α-cristobalite SiO$_{2}$(101) surface with a single-silanol density of 4.9 nm⁻², reaction O-AlEt2* + OH → O-AlEt(OH)* + Et (ligand's substitution by a radical; following O-H* + AlEt3 → O-AlEt2* + C2H6; the grafted Al is bonded to one O and one OH of the surface), slab model with a 1.63 nm² lateral cell by r²SCAN+rVV10 => d(Al–O) at the TS (bond formed) 1.77 angstrom, TS bond length of the Al–C bond that is cleaved 2.37 angstrom, lower bound on the imaginary frequency of the transition state 29 1/cm